Calculated properties

| compound | space group | system | method | computed band gap [eV] |
|---|---|---|---|---|
| CsH7 | #198 | start: HSE06 | GW (G0W0 from HSE06) | 6.46 |